With r2SCAN+rVV10, we obtain for Sc3FeO [Pm-3m] (biaxially strained by -1.5% in the (111) plane, cell otherwise fixed) a near-Fermi-level density of states (DOS, window half-width ≈ 0.2 eV) of 0.913 states/eV per atom, a spin polarization near the Fermi level of 40.33 %, a largest atomic spin magnetic moment of 2.801 μ_B, a strain energy of 6.030 meV per atom and an average in-plane stress (tensile positive) of -4.168 GPa.
Calculations on ordered Ta1.5Nb0.5Mo [P4/mmm] with r2SCAN yield a near-Fermi-level density of states (DOS, window half-width ≈ 0.2 eV) of 0.935 states/eV per atom.
Calculations on Ru [Im-3m] with r2SCAN yield a near-Fermi-level density of states (DOS, window half-width ≈ 0.2 eV) of 1.866 states/eV per atom, a ⟨vF⟩ of 3.836 10⁵ m/s and a structural energy difference ΔE relative to the hcp phase of 658.9 meV per atom.
With PBEsol, we obtain for LaYPt2 [Amm2] a near-Fermi-level density of states (DOS, window half-width ≈ 0.2 eV) of 0.655 states/eV per atom, a ⟨vF⟩ of 4.856 10⁵ m/s, a G_VRH of 31.16 GPa, a Hill Young's modulus EH of 84.91 GPa, a Poisson's ratio (Voigt–Reuss–Hill average) of 0.362 and a vL (polycrystal) of 3.590 km s⁻¹.
Calculations on HfCuSn [P63mc] with r2SCAN+SOC yield a near-Fermi-level density of states (DOS, window half-width ≈ 0.2 eV) of 0.350 states/eV per atom.
Calculations on TiCuB [Cmcm] (biaxially strained by -2.25% in the (001) plane, cell otherwise fixed) with LDA yield a near-Fermi-level density of states (DOS, window half-width ≈ 0.2 eV) of 0.346 states/eV per atom, a strain energy of 16.94 meV per atom and an average in-plane stress (tensile positive) of -12.40 GPa.
With r2SCAN+SOC, we obtain for Ba2CuO3 [Immm] (+1.5% biaxial strain in the (001) plane) a near-Fermi-level density of states (DOS, window half-width ≈ 0.2 eV) of 0.115 states/eV per atom.
Calculations on Nb8Sn [Fmmm] with r2SCAN yield a near-Fermi-level density of states (DOS, window half-width ≈ 0.2 eV) of 1.001 states/eV per atom.
Calculations on MnFeSe2 [P-4m2] with r2SCAN-L yield a near-Fermi-level density of states (DOS, window half-width ≈ 0.2 eV) of 0.490 states/eV per atom, a ⟨vF⟩ of 3.565 10⁵ m/s, a spin polarization near the Fermi level of 30.96 % and a largest atomic spin magnetic moment of 2.392 μ_B.
Calculations on HfV2C2 [R-3m] with r2SCAN yield a near-Fermi-level density of states (DOS, window half-width ≈ 0.2 eV) of 0.389 states/eV per atom.
Calculations on V3Te [Pm-3m] with LDA yield a near-Fermi-level density of states (DOS, window half-width ≈ 0.2 eV) of 1.003 states/eV per atom and a ⟨vF⟩ of 2.810 10⁵ m/s.
With r2SCAN, we obtain for CdCuZn2 [P4/mmm] (keeping the AgCuZn2 lattice) a near-Fermi-level density of states (DOS, window half-width ≈ 0.2 eV) of 0.157 states/eV per atom, a polarization-averaged intraband plasma energy of 8.413 eV, an in-plane Drude plasma frequency of 8.770 eV, a c-axis Drude plasma frequency of 7.650 eV, a direction-averaged ρλ of 10.91 10⁻¹⁶ Ω m² and a ρλ perpendicular to the c-axis of 10.14 10⁻¹⁶ Ω m².
With PBEsol, we obtain for Zn5InTe [P4/mmm] a near-Fermi-level density of states (DOS, window half-width ≈ 0.2 eV) of 0.320 states/eV per atom.
With r2SCAN, we obtain for Ca5Ga [P4/mmm] a near-Fermi-level density of states (DOS, window half-width ≈ 0.2 eV) of 0.893 states/eV per atom, a polarization-averaged intraband plasma energy of 3.573 eV, an in-plane Drude plasma frequency of 3.492 eV, a c-axis Drude plasma frequency of 3.731 eV, a direction-averaged ρλ of 19.96 10⁻¹⁶ Ω m² and a ρλ perpendicular to the c-axis of 21.98 10⁻¹⁶ Ω m².
With mBEEF, we obtain for Hf3TaPd2 [P4mm] a near-Fermi-level density of states (DOS, window half-width ≈ 0.2 eV) of 0.598 states/eV per atom.
Calculations on AlGa3N3P [Cm] with optB88-vdW yield a near-Fermi-level density of states (DOS, window half-width ≈ 0.2 eV) of 0.031 states/eV per atom.